{"formula": "orthorhombic WNb", "sg": "Cmmm", "case": "constrained to the VW lattice", "xc": "DFT-PBE", "mean distance to the nearest neighbour [Å]": 2.653, "mean distance from the Nb site to its 8 nearest neighbours [Å]": 2.682}
{"formula": "rhombohedral Al₆Ni", "sg": "R3̄m", "case": "-3.6% biaxial (0001) strain at constant perpendicular cell length", "xc": "DFT-PBEsol", "mean distance to the nearest neighbour [Å]": 2.593, "shortest distance from Al to its first shell of neighbours [Å]": 2.432, "longest distance from Al to its first shell of neighbours [Å]": 2.821}
{"formula": "GaS", "case": "sheet", "xc": "DFT-PBE", "mean distance to the nearest neighbour [Å]": 2.358, "height between the outermost atoms [Å]": 4.646, "lattice constant a [Å]": 3.626, "mean distance from the S site to its 3 nearest neighbours [Å]": 2.358}
{"formula": "rhombohedral ordered In₀.₈Al₀.₂P₀.₄Sb₀.₆", "sg": "R3m", "case": "constrained to the In₄AlAs₂Sb₃ lattice", "xc": "DFT-PBE", "mean distance to the nearest neighbour [Å]": 2.687, "mean distance from the P site to its 4 nearest neighbours [Å]": 2.689}
{"formula": "cubic Cs₄SeS₄", "sg": "P4̄3m", "case": "+4.5% biaxial (111) strain at constant perpendicular cell length", "xc": "DFT-PBEsol", "mean distance to the nearest neighbour [Å]": 2.886, "shortest distance from Cs to its first shell of neighbours [Å]": 3.466, "longest distance from Cs to its first shell of neighbours [Å]": 3.897}
{"formula": "rutile HfO₂", "case": "uniaxial [100] strain of +3.6%, laterally clamped", "xc": "DFT-PBEsol", "mean distance to the nearest neighbour [Å]": 2.091, "shortest distance from Hf to its first shell of neighbours [Å]": 2.091, "longest distance from Hf to its first shell of neighbours [Å]": 2.116}
{"formula": "orthorhombic NiCoSi₂", "sg": "Pmn2₁", "case": "sheared by +2.25% between the [001] and [010] axes", "xc": "DFT (LDA)", "mean distance to the nearest neighbour [Å]": 2.236, "shortest distance from Co to its first shell of neighbours [Å]": 2.231, "longest distance from Co to its first shell of neighbours [Å]": 2.698}
{"formula": "trigonal SnIn₂Bi₃Au₃", "sg": "P3m1", "case": "+3% biaxial (0001) strain at constant perpendicular cell length", "xc": "DFT-PBE", "mean distance to the nearest neighbour [Å]": 2.983, "shortest distance from Au to its first shell of neighbours [Å]": 2.851, "longest distance from Au to its first shell of neighbours [Å]": 3.251}
{"formula": "monoclinic SnCu₂Ag", "sg": "Pm", "case": "uniaxial [010] strain of +1.6%, laterally clamped", "xc": "DFT (LDA)", "mean distance to the nearest neighbour [Å]": 2.640, "shortest distance from Cu to its first shell of neighbours [Å]": 2.565, "longest distance from Cu to its first shell of neighbours [Å]": 3.119}
{"formula": "monoclinic Ni₃PtGeSi₃", "sg": "Pm", "case": "sheared by +3% between the [010] and [100] axes", "xc": "DFT (LDA)", "mean distance to the nearest neighbour [Å]": 2.297, "shortest distance from Pt to its first shell of neighbours [Å]": 2.353, "longest distance from Pt to its first shell of neighbours [Å]": 2.784}
{"formula": "monoclinic Pt₂SnTaS₈", "sg": "P2/m", "case": "constrained to the TaSnPt₂Se₈ lattice", "xc": "r2SCAN+D3(BJ)", "mean distance to the nearest neighbour [Å]": 2.459, "mean distance from the S site to its 3 nearest neighbours [Å]": 2.506}
{"formula": "tetragonal ordered AlP₀.₂₅Sb₀.₇₅", "sg": "P4̄m2", "case": "sheared by +1.5% between the [001] and [110] axes", "xc": "DFT-PBEsol", "mean distance to the nearest neighbour [Å]": 2.568, "shortest distance from P to its first shell of neighbours [Å]": 2.451, "longest distance from P to its first shell of neighbours [Å]": 2.460}
{"formula": "tetragonal AlPtCoTi", "sg": "P4mm", "case": "constrained to the TiCoNiAl lattice", "xc": "DFT-PBEsol", "mean distance to the nearest neighbour [Å]": 2.469, "mean distance from the Pt site to its 14 nearest neighbours [Å]": 2.725}
{"formula": "orthorhombic ordered Zr₀.₅Hf₀.₅O₂", "sg": "Pmmn", "case": "constrained to the ZrTiO₄ lattice", "xc": "DFT (r2SCAN)", "mean distance to the nearest neighbour [Å]": 2.042, "mean distance from the Hf site to its 4 nearest neighbours [Å]": 2.037}
{"formula": "tetragonal GeH₂", "sg": "P4₃2₁2", "case": "sheared by +1.12% between the [100] and [001] axes", "xc": "rev-vdW-DF2", "mean distance to the nearest neighbour [Å]": 1.668, "shortest distance from H to its first shell of neighbours [Å]": 1.668, "longest distance from H to its first shell of neighbours [Å]": 1.669}
{"formula": "Bi₃AsSeSTe₄", "case": "sheet, constrained to the Bi₃SbSeSTe₄ lattice", "xc": "DFT-PBEsol", "mean distance to the nearest neighbour [Å]": 2.876, "height between the outermost atoms [Å]": 7.251, "mean distance from the As site to its 6 nearest neighbours [Å]": 2.831}
{"formula": "cubic PtFe", "sg": "Pm3̄m", "case": "constrained to the FeCo lattice", "xc": "DFT-PBEsol", "mean distance to the nearest neighbour [Å]": 2.424, "mean distance from the Pt site to its 8 nearest neighbours [Å]": 2.424}
{"formula": "hexagonal Sn₂Cu₃V₃", "sg": "P6̄m2", "case": "constrained to the Mn₃Cu₃Sn₂ lattice", "xc": "DFT-PBE", "mean distance to the nearest neighbour [Å]": 2.562, "mean distance from the V site to its 12 nearest neighbours [Å]": 2.738}
{"formula": "ZnGeSe₃", "case": "sheet", "xc": "DFT-PBEsol", "mean distance to the nearest neighbour [Å]": 2.513, "height between the outermost atoms [Å]": 6.182, "lattice constant a [Å]": 3.656, "mean distance from the Zn site to its 6 nearest neighbours [Å]": 2.657}
{"formula": "hexagonal WSeTe", "sg": "P6̄m2", "case": "+3% biaxial (0001) strain at constant perpendicular cell length", "xc": "PBE+D3(BJ)", "mean distance to the nearest neighbour [Å]": 2.653, "shortest distance from W to its first shell of neighbours [Å]": 2.582, "longest distance from W to its first shell of neighbours [Å]": 2.724}
{"formula": "SnGeSi", "sg": "C2/m", "case": "+1% biaxial strain in the (001) plane, other dimensions held", "xc": "DFT-PBEsol", "mean distance to the nearest neighbour [Å]": 2.479, "shortest distance from Si to its first shell of neighbours [Å]": 2.365, "longest distance from Si to its first shell of neighbours [Å]": 2.601}
{"formula": "cubic PbCsBr₃", "case": "+3% biaxial (111) strain at constant perpendicular cell length", "xc": "DFT-PBEsol", "mean distance to the nearest neighbour [Å]": 3.232, "shortest distance from Br to its first shell of neighbours [Å]": 2.992, "longest distance from Br to its first shell of neighbours [Å]": 2.992}
{"formula": "HfTiN2O", "sg": "Cm", "case": "+1.12% shear strain between [100] and [010]", "xc": "DFT-PBEsol", "mean distance to the nearest neighbour [Å]": 2.021, "shortest distance from Ti to its first shell of neighbours [Å]": 1.906, "longest distance from Ti to its first shell of neighbours [Å]": 2.301}
{"formula": "rhombohedral TaLi₂AsO₆", "sg": "R3̄", "case": "constrained to the Li₂TaNbO₆ lattice", "xc": "DFT-PBEsol", "mean distance to the nearest neighbour [Å]": 1.940, "mean distance from the As site to its 6 nearest neighbours [Å]": 1.880}